Computed values

According to r2SCAN+rVV10, Li substituting for Cu in Rh3CuAl4 in Pmmm (1 in 4) has a substitution energy of 0.01 eV.
According to r2SCAN+D3(BJ)-ATM, Sn replacing Ga (site 1 of 4) in ordered GaP0.25Sb0.75 in R3m (1 in 16) has a substitution energy of 1.19 eV.
According to DFT-HSE06, Bi substituting for Te in Cs2TeI4 in I4/mmm (1 in 4) (remark: doubtful: it includes the strain energy of another functional's geometry) has a substitution energy of -0.39 eV.
At the DFT-r2SCAN level, Zn replacing As in enargite (AsCu3S4) (1 in 4) shows a substitution energy of -0.93 eV.
At the PET-OMAD-S (machine-learned potential) level, In substituting for Sb in Zr6VSb2 in P31m (1 in 6) shows a substitution energy of 1.40 eV.
According to optB88-vdW, Sb replacing Ge in Bi2Ge2MgPt7 in Fmmm (1 in 4) (remark: doubtful: it includes the strain energy of another functional's geometry) has a substitution energy of 0.18 eV.
According to DFT-HSE06, Al replacing Sn in stannite CdCu2Se4Sn in I-42m (1 in 4) (remark: doubtful: it includes the strain energy of another functional's geometry) has a substitution energy of -0.78 eV.
According to PET-MAD-S 1.6 (machine-learned potential), Sn replacing Bi in BiInPt5 in P4/mmm (1 in 4) has a substitution energy of -0.92 eV.
According to DFT-PBEsol, H substituting for O in PbFCl-type EuOCl in P4/nmm (1 in 8) has a substitution energy of 2.15 eV.
According to rev-vdW-DF2, As replacing N (next to 3 Nb and 3 V) in N5Nb3V2 in P-6m2 (1 in 20) (remark: doubtful: it includes the strain energy of another functional's geometry) has a substitution energy of 5.02 eV.
At the DFT-r2SCAN level, Co replacing Fe (14-fold site) in Fe5NbV4 in P4/mmm (1 in 20) (remark: doubtful) shows a substitution energy of 0.14 eV.
At the DFT-HSE06 level, P replacing S in CS3Te3Y8 in R-3m (1 in 6) shows a substitution energy of 0.57 eV.
According to DFT-r2SCAN, Pb substituting for Sb in Ti6VSb2 in P-62m (1 in 6) has a substitution energy of 1.24 eV.
At the mBEEF level, Pb replacing In in B2 InRh (1 in 16) (remark: doubtful: it includes the strain energy of another functional's geometry) shows a substitution energy of 1.51 eV.
According to DFT-PBEsol, As substituting for Se (site 2 of 2) in Cd2Hg3S3Se2 in Imm2 (1 in 6) has a substitution energy of 1.65 eV.
According to DFT-r2SCAN, Li substituting for Sn (next to 3 S and 3 Te) in Pb4Sn3S2Te5 in P1 (1 in 6) has a substitution energy of -1.20 eV.
According to r2SCAN+SOC, Sn replacing Sb in BaLaSb in I4/mmm (1 in 10) has a substitution energy of 0.90 eV.
According to HSE06+D3(BJ), Ta replacing Mo (next to 6 S) in Mo3ReS6Se2 in Imm2 (1 in 6) (remark: doubtful: it includes the strain energy of another functional's geometry) has a substitution energy of -2.42 eV.
According to r2SCAN+D3(BJ)-ATM, C replacing N (site 1 of 5) in Al3Ga3N5P in Cm (1 in 15) has a substitution energy of 2.03 eV.
At the DFT-PBEsol level, Cl substituting for S (site 3 of 3) in a sheet of Pt2S3Se (1 in 18) shows a substitution energy of 0.76 eV.
According to DFT-PBEsol, Sb replacing Sn (site 3 of 4) in La3Ru2Sn7 in P2/m (1 in 14) has a substitution energy of -0.23 eV.
At the PBEsol+SOC level, Zn substituting for Pt in Ti6PtSn in Pm-3 (1 in 4) (remark: doubtful: it includes the strain energy of another functional's geometry) shows a substitution energy of 1.95 eV.
According to DFT-r2SCAN, Mo replacing Ta in Ba2O6TaTi in Fm-3m (1 in 4) (remark: doubtful) has a substitution energy of 2.29 eV.
According to MACE-MPA-0 (machine-learned potential), Sn replacing Ca in post-titanite CaGe2O5 (1 in 4) has a substitution energy of 5.01 eV.
At the N12 level, Si replacing As (site 1 of 2) in ordered Ta0.5Nb0.5As0.5P0.5 in Cc (1 in 8) shows a substitution energy of 0.58 eV.
At the r2SCAN+rVV10 level, Sr replacing Ba (7-fold site) in β-K2SO4-type Ba2O4Si (1 in 8) shows a substitution energy of -0.16 eV.
At the DFT-r2SCAN level, Pb replacing Mg in GeInMg2Sr in I4mm (1 in 10) shows a substitution energy of 0.91 eV.
According to SevenNet-0 (machine-learned potential), Sr replacing Ca in Bi2CaPd4 in P4_2/mnm (1 in 4) has a substitution energy of -0.08 eV.
At the DFT-PBEsol level, Fe substituting for In in AgInTe2 in I-42d (1 in 10) shows a substitution energy of 1.56 eV.
According to DFT-HSE06, As replacing Si (site 1 of 2) in Hf5Si4 in P4_12_12 (1 in 16) (remark: doubtful: it includes the strain energy of another functional's geometry) has a substitution energy of -0.43 eV.
According to r2SCAN+rVV10, Mn replacing Fe in Fe2O5Ti in C2/c (1 in 8) (remark: doubtful: it includes the strain energy of another functional's geometry) has a substitution energy of -0.98 eV.
At the r2SCAN+SOC level, Ga replacing In (site 1 of 2) in HfIn2MgO6 in R3 (1 in 8) shows a substitution energy of -0.31 eV.